Ba1 Nb2 O4 [Cmm2] was studied in r2SCAN, where its net magnetization equals 0.00 μB per atom.